Within rSCAN, HfCrSb2 (space group P-3m1) (-1% biaxial strain in the (0001) plane) is found to have a density of states within about 0.4 eV of the Fermi level of 0.467 states/eV per atom and a largest spin moment on one atom of 3.288 μB. Within MACE-MPA-0 (machine-learned potential), copper chromium aluminum telluride (CuCr₄AlTe₈) (space group F4̄3m) is found to have a bulk modulus of 56 GPa. luberoite (Pt₅Se₄) (-4.5% equibiaxial strain in (001), other strain components zero) was studied in DFT-r2SCAN, where its density of states within about 0.4 eV of the Fermi level equals 0.265 states/eV per atom, its energy relative to the unstrained cell equals 94.52 meV/atom and its mean in-plane stress, positive in tension equals -20.09 GPa. Within PET-OMat-S+D3(BJ) (machine-learned potential), In2S3 (space group R-3m) (-1.5% biaxial strain in the (0001) plane) is found to have an energy relative to the unstrained cell of 4.449 meV/atom and a mean in-plane stress, positive in tension of -2.177 GPa. PtCo₃GeSi₃ (space group Pm) (+2.4% biaxial strain parallel to (001)) was studied in vdW-DF-cx, where its density of states at the Fermi level equals 0.412 states/eV per atom. Li₄SrSe₂Br₂ (space group P4/mmm) (+0.75% axial strain in the [110] direction) was studied in DFT-PBE, where its volume equals 26.2 Å³/atom. Within MACE-MPA-0 (machine-learned potential), Si₂Ge (space group P6₃/mmc) is found to have a volume of 16.5 Å³/atom. lead tin selenide (PbSnSe₂) (space group R3̄m) (at 4 GPa) was studied in DFT-PBEsol, where its lattice constant a equals 4.170 Å, its lattice constant c equals 20.45 Å, its density equals 7.827 g/cm³, its mean distance to the nearest neighbour equals 2.933 Å, its shortest distance from Pb to its first shell of neighbours equals 2.985 Å and its longest distance from Pb to its first shell of neighbours equals 2.985 Å.